According to r2SCAN, WBeSi [Cmcm] has a formation energy of -0.06 eV/atom. At the PBE level, tetragonal K$_{2}$Ni$_{2}$CrF$_{9}$ [P4mm] shows a formation energy of -2.28 eV/atom. According to PBE, cubic Li$_{4}$Rh$_{7}$As$_{6}$ [Im$\bar{3}$m] has a formation energy of -0.60 eV/atom. According to r2SCAN+rVV10, rhombohedral Mn$_{3}$Cl$_{2}$ [R$\bar{3}$m] has a formation energy of -0.73 eV/atom. At the r2SCAN level, NdMnO3 [Pnma] shows a formation energy of -2.96 eV/atom. According to r2SCAN+U+rVV10, rhombohedral NiMnCl$_{6}$ [R$\bar{3}$] has a formation energy of -0.91 eV/atom. At the r2SCAN level, scheelite-type scandium orthovanadate [I4$_{1}$/a] shows a formation energy of -3.11 eV/atom. When P3N5 (phase not stated) is measured, the formation enthalpy is -71.4 kcal/mol (298 K). At the PBE level, delta-phosphorus(V) nitride shows a formation energy of 0.08 eV/atom.